DFT results

ZrNbMn2Ge2 in P4mm (on the lattice of ZrNbV2Ge2) was studied in r2SCAN, where its mean nearest-neighbour distance equals 2.596 angstrom and its mean Mn-site bond distance (CN = 8) equals 2.559 angstrom.
Within r2SCAN, Pb3MgSe4 in R-3m (+1.5% uniaxial strain along [1-100], other dimensions held) is found to have a mean nearest-neighbour distance of 2.978 angstrom, a shortest Pb–neighbor distance in the first coordination shell of 3.063 angstrom and a longest Pb–X distance (X = first-shell neighbor) of 3.110 angstrom.
Within r2SCAN, In3Se2S in Immm (cell parameters taken from Sc3Se2S) is found to have a mean nearest-neighbour distance of 2.663 angstrom and a mean In-site bond distance (CN = 6) of 2.697 angstrom.
FrHgCu2S2 in C2/m (on the lattice of FrAuCu2S2) was studied in PBEsol, where its mean nearest-neighbour distance equals 2.421 angstrom and its mean Hg-site bond distance (CN = 2) equals 2.721 angstrom.
Ba2ZnBi2 in Cmc2_1 (cell parameters taken from Ba2CdBi2) was studied in HSE06, where its mean nearest-neighbour distance equals 3.182 angstrom and its mean Zn-site bond distance (CN = 4) equals 3.005 angstrom.
Within r2SCAN, HfZrTi2O8 in Cm (-2.4% equibiaxial strain in (001), other strain components zero) is found to have a mean nearest-neighbour distance of 1.938 angstrom, a shortest Zr–neighbor distance in the first coordination shell of 1.991 angstrom and a longest Zr–X distance (X = first-shell neighbor) of 2.121 angstrom.
Within rev-vdW-DF2, SnIn4Se7 in P-3m1 is found to have a mean nearest-neighbour distance of 2.778 angstrom, an a-axis length of 4.037 angstrom and a mean In-site bond distance (CN = 6) of 2.833 angstrom.
Within PBEsol, Co4Ni3Cu in P2/m (uniaxial [010] strain of +2%, laterally clamped) is found to have a mean nearest-neighbour distance of 2.440 angstrom, a shortest Ni–neighbor distance in the first coordination shell of 2.425 angstrom and a longest Ni–X distance (X = first-shell neighbor) of 2.507 angstrom.
Ti5Co2 in C2/c (+2% uniaxial strain along [010], other dimensions held) was studied in r2SCAN, where its mean nearest-neighbour distance equals 2.345 angstrom, its shortest Co–neighbor distance in the first coordination shell equals 2.323 angstrom and its longest Co–X distance (X = first-shell neighbor) equals 2.900 angstrom.
Within r2SCAN, Ti3Cu4 in I4/mmm (+2.4% biaxial strain in the (001) plane, other dimensions held) is found to have a mean nearest-neighbour distance of 2.624 angstrom, a shortest Ti–neighbor distance in the first coordination shell of 2.651 angstrom and a longest Ti–X distance (X = first-shell neighbor) of 3.191 angstrom.
Within r2SCAN, Au2Cu3NiGa2 in Amm2 (on the lattice of Au2Cu3NiSn2) is found to have a mean nearest-neighbour distance of 2.615 angstrom and a mean Ga-site bond distance (CN = 12) of 2.809 angstrom.
Within r2SCAN, In2NBi in P3m1 (on the lattice of In2NSb) is found to have a mean nearest-neighbour distance of 2.491 angstrom and a mean distance between the Bi site and its first-shell neighbors of 3.325 angstrom.
Ni3AgSn3 in Cm (cell parameters taken from Ni3CuSn3) was studied in r2SCAN, where its mean nearest-neighbour distance equals 2.514 angstrom and its mean Ag-site bond distance (CN = 9) equals 2.752 angstrom.
Within PBEsol, Mn2Co3In in Cmmm (cell parameters taken from Mn2Co3Al) is found to have a mean nearest-neighbour distance of 2.367 angstrom and a mean In-site bond distance (CN = 14) of 2.625 angstrom.
Within r2SCAN, Sc4RuCu2Zn in R-3m (on the lattice of Sc4RuPd2Zn) is found to have a mean nearest-neighbour distance of 2.779 angstrom and a mean Cu-site bond distance (CN = 14) of 3.027 angstrom.
Within PBEsol, Co3Pd2Fe3 in P3m1 (cell parameters taken from Co3Pd2Ge3) is found to have a mean nearest-neighbour distance of 2.423 angstrom and a mean distance between the Fe site and its first-shell neighbors of 2.618 angstrom.
Ti4Co8Sn3Si in R-3m (cell parameters taken from Mn4Co8Sn3Si) was studied in PBEsol, where its mean nearest-neighbour distance equals 2.442 angstrom and its mean Ti-site bond distance (CN = 14) equals 2.688 angstrom.
Mg2Lu2Pt3 in R-3m (on the lattice of Mg2Sc2Pt3) was studied in r2SCAN, where its mean nearest-neighbour distance equals 2.652 angstrom and its mean Lu-site bond distance (CN = 13) equals 3.032 angstrom.
FeAl in Pm-3m (+1.6% biaxial strain in the (111) plane, other dimensions held) was studied in PBEsol, where its mean nearest-neighbour distance equals 2.464 angstrom, its shortest Al–neighbor distance in the first coordination shell equals 2.464 angstrom and its longest Al–X distance (X = first-shell neighbor) equals 2.499 angstrom.
Au2CdGeS4 in I-42m (cell parameters taken from Ag2CdGeS4) was studied in PBEsol, where its mean nearest-neighbour distance equals 2.358 angstrom and its mean Au-site bond distance (CN = 4) equals 2.478 angstrom.
Within PBEsol, RuCoCuAl in P4mm ([001], [110] shear strain component = +1.5%) is found to have a mean nearest-neighbour distance of 2.458 angstrom, a shortest Cu–neighbor distance in the first coordination shell of 2.427 angstrom and a longest Cu–X distance (X = first-shell neighbor) of 3.004 angstrom.
Within r2SCAN, Ta4Pt5Pd in P4/mmm (uniaxial [100] strain of +4.5%, laterally clamped) is found to have a mean nearest-neighbour distance of 2.800 angstrom, a shortest Pd–neighbor distance in the first coordination shell of 2.809 angstrom and a longest Pd–X distance (X = first-shell neighbor) of 2.936 angstrom.
Within r2SCAN, Pb2GeTe3 in Immm (cell parameters taken from Sn2GeTe3) is found to have a mean nearest-neighbour distance of 3.053 angstrom and a mean Pb-site bond distance (CN = 6) of 3.176 angstrom.
Within r2SCAN, A15 V3Pd ([110], [001] shear strain component = +3.6%) is found to have a mean nearest-neighbour distance of 2.457 angstrom, a shortest V–neighbor distance in the first coordination shell of 2.391 angstrom and a longest V–X distance (X = first-shell neighbor) of 2.992 angstrom.